r2SCAN+rVV10 predicts that a cubic cadmium selenide (100)/nickel oxide (100) junction has a work of separation of 0.84 J/m², a shortest distance across of 2.31 Å and an interface dipole of 0.18 eV.